First-principles data

We ran r2SCAN with HSE06 band edges on a substitutional gold impurity at the aluminum site in luzonite Ga₃AlAs₄ (atomically ordered alloy) (remark: not converged with the cell's size; spin-orbit coupling matters here, and is left out; less sure for a partly filled d or f shell; a lower state may be missing) and found that its (0/−) charge transition level above the VBM is 0.48 eV and its (0/−) charge transition level below the CBM is 1.19 eV. When a Ga atom (bonded to 5 O; 3.47 Å from the defect) at an O vacancy with one H 2.0 Å away (charge -1; as H on metal; the missing O was bonded to 3 Ga; the metals nearest to the vacant site are Ga at 1.2 Å, Ga at 1.5 Å, Ga at 2.9 Å, Ga at 3.3 Å and Ga at 3.5 Å) in amorphous Ga-Zn-O with Ga:Zn = 5:1 is calculated with r2SCAN (remark: such values missed their lab check; a learned potential made the glass; metals trap two of the electrons; includes a lasting rearrangement of the glass), the C_Q (e²qQ/h) of ⁷¹Ga is 11.7 MHz and the electric field gradient asymmetry parameter is 0.71. We ran HSE06+D3(BJ) on an interstitial O atom close to the interface of amorphous HfO₂ with single-layer MoS₂ (in amorphous HfO₂, 5.5 Å away from interface 1, relaxed coordination 1 × Hf + 1 × O in charge state +1 and 3 × Hf in charge state -2) (remark: one site in one model; the defect moves or rebonds away from this site; its depth differs with its charge; this method missed its lab check) and found that its A_iso(17O) of the atom with the highest spin population, q = -1 is -61.7 MHz. When GaN(10-10), with one NH2 on each top Ga and one H on each top N, after replacing 6.1 NH2 per nm² by Cl (0.99 nm² cell) is calculated with RPBE//r2SCAN+rVV10, the shift of the vacuum level from the unmodified surface, relative to the potential deep in the slab is 2.28 eV. We ran LAK on r2SCAN geometries on a Ga atom (bonded to 4 O; 2.99 Å from the defect) at an O vacancy (charge +2; the missing O was bonded to 3 Zn; nearest metals Zn at 1.8 Å, Zn at 1.9 Å, Ga at 3.0 Å, Ga at 3.1 Å and Ga at 3.2 Å) in amorphous Ga-Zn oxide (Ga:Zn = 1:2) (remark: such values missed their lab check; a learned potential made the glass; includes a lasting rearrangement of the glass) and found that its C_Q (e²qQ/h) of ⁷¹Ga is 26.1 MHz. When an In atom (bonded to 5 O and 1 H; to 6 O without the defect; 1.87 Å from the defect) at interstitial H (charge -1; as H on metal; nearest metals Zn at 1.8 Å, In at 1.9 Å, Ga at 2.9 Å, Zn at 2.9 Å and In at 3.1 Å) in In-Ga-Zn oxide (amorphous, 1:4:1 metal atomic ratio) is calculated with r2SCAN (remark: such values missed their lab check, which had only other elements; a learned potential made the glass; usually not the lowest form at this charge), the indium-115 quadrupolar coupling C_Q is -203 MHz and the electric field gradient asymmetry parameter is 0.76. When a substitutional titanium impurity at the germanium site in alpha-quartz GeO₂ (charge +1, spin 1/2, about C1 symmetry, nucleus: O with 1 Ge at 1.85 Å and 1 Ti at 1.99 Å, with the most spin) is calculated with r2SCAN on HSE06 geometries (remark: a lower, rearranged state exists), the e²qQ/h for ¹⁷O is -10.8 MHz and the integrated spin magnetization in the atom's Voronoi volume is 0.744 electrons. We ran HSE06-D3(BJ)//r2SCAN+rVV10 on the etch step Cl2(g) → Cl (on 1 S) + Cl (on 1 Zn) (Cl2 breaking its Cl-Cl bond) on bare ZnS(110) of the F4̄3m zinc-blende polymorph (cell area 1.22 nm²) (remark: not checked against measurements) and found that its initial-state adsorption energy E_ads (negative values indicate binding) is -0.42 eV and its ΔE from the separated reactants to the product is -0.85 eV. When a surface Co atom (bonded to 9 Co, and to 2 N of the adsorbate; level with the adsorbate-free surface's top heavy atom) beside intact adsorbed N2O on bare Co(0001) (coverage 1.19 per nm²) is calculated with PBEsol ΔSCF on r2SCAN+rVV10 geometries (remark: at best metastable, as a reacted form is lower; about the mean of a spin-split line), the Co 2p3/2 chemical shift referenced to the substrate's own Co 2p3/2 line is -0.14 eV. When the protolytic elimination of CH₃OH from Nb(CH₃O)₅ + N₂H₄ to form Nb(NH₂NH)(CH₃O)₄ in the gas phase is calculated with transition-state theory with Eckart tunneling on ωB97M-V//ωB97X-D3(BJ) (remark: this method missed its lab check on rates), the log10 P_rxn (per collision, T = 100 °C, high-pressure limit) is -8.1, the log10 P_rxn (per collision, T = 200 °C, high-pressure limit) is -7.6, the log10 P_rxn (per collision, T = 300 °C, high-pressure limit) is -7.3 and the log10 P_rxn (per collision, T = 400 °C, high-pressure limit) is -7.0. When manganese diffusion by exchange with a vacancy in N1 Ta1 [P-62m] (occupying the Ta lattice site, associated with a missing Ta atom) is calculated with PBEsol on r2SCAN geometries (remark: the same calculation in r2SCAN missed its lab check; may not be converged with the cell's size), the Ea for diffusion at constant cv is 4.67 eV. When the band of the symmetric Hf-N stretch of NH bonded to two Hf and Mo (mixed with the antisymmetric Hf-O stretch of O bonded to two Hf and Mo; one mode per cell) at the reacting site after the step N-H* + MoO2Cl2 → N-MoO2Cl* + HCl on aminated monoclinic HfO₂(001) with 3.8 bridging NH₂ and 3.8 bridging OH per nm² (simulation cell of 1.1 nm²) is calculated with rev-vdW-DF2 (remark: the product may have lower forms), the mean bond distance of the stretching bonds is 2.208 Å. When atomic F adsorbed on Al-terminated γ-TiAl(110) precovered with 21.2 F per nm² (A = 1.37 nm²) is calculated with rev-vdW-DF2 (remark: this method missed its lab check on clean surfaces; the surface itself rearranges; an adsorbed state may be short-lived; the layer has a lower arrangement that the search missed; may include a further rebuilding of the surface; the layer is metastable), the adsorption energy (negative values indicate binding) is -6.18 eV. When a substitutional niobium impurity at the aluminum site in corundum (Al₂O₃) (charge -1, spin 3/2, about C3 symmetry, nucleus: O with 3 Al at 1.79 to 1.93 Å and 1 Nb at 2.11 Å, 2.11 Å from the atom with the most spin, mean of 3 alike) is calculated with r2SCAN on HSE06 geometries, the e²qQ/h for ¹⁷O is 2.11 MHz and the integrated spin magnetization in the atom's Voronoi volume is 0.119 electrons. We ran LAK ΔSCF on r2SCAN geometries on an O atom (neighbours In at 2.04 Å (which has 5 O), In at 2.12 Å (6 O), In at 2.23 Å (6 O), Zn at 2.25 Å (5 O); 3.05 Å from the defect) at an O vacancy (charge +2; the missing O was bonded to 2 In, 1 Ga and 1 Zn; nearest metals In at 2.3 Å, Zn at 2.5 Å, Ga at 2.8 Å, In at 2.8 Å and Ga at 3.0 Å) in In-Ga-Zn oxide (amorphous, 1:1:2 metal atomic ratio) (remark: not checked against measurements; a learned potential made the glass; without the cell's charged background, about 0.2 eV higher per unit of positive charge) and found that its oxygen 1s core-level binding energy minus its mean value in the film without defects is -0.23 eV. We ran HSE06 on vanadium (V, which isn't a vacancy) on Bi's site in rhombohedral Bi2Se3 [R-3m] (remark: this method missed its lab check on levels) and found that its 0–0 transition energy for hole capture starting from charge state -1 is 0.55 eV, its dFC (hole capture, initial charge state -1) is 0.29 eV, its ⟨ħω⟩ (h⁺ capture, initial q = -1) is 18 meV, its lower bound to the Huang-Rhys S factor for hole capture at a centre in charge state -1 is 16.3 and its classical hole capture barrier (q = -1) is 0.06 eV.